Simulation summary

FeSi-type manganese monosilicide by r2SCAN -> ε_misfit on Si(111) (best match with symmetry retained) 3.5 %, minimum matching area on Si(111) within 2% lattice mismatch 231 Å², lattice mismatch strain with Si(111) for the best simple match that retains symmetry 3.5 %, strain ε at the optimal simple lattice match with Si(111) 3.5 %
K6BeMoO4F6 in R3m by r2SCAN -> ε_misfit on Si(111) (best match with symmetry retained) 0.4 %, minimum matching area on Si(111) within 2% lattice mismatch 51 Å², lattice mismatch strain with Si(111) for the best simple match that retains symmetry 0.4 %, strain ε at the optimal simple lattice match with Si(111) 0.4 %